First-principles data

According to RPBE, Rh-site Nb at the [1-10] symmetric tilt Σ3 (112) grain boundary in CsCl-type RhAl (Γ = 1/0.87 atoms/nm²) (remark: not checked against measurements) has a segregation energy from a substitutional site in bulk RhAl (negative if bound) (most stable site) of -0.91 eV.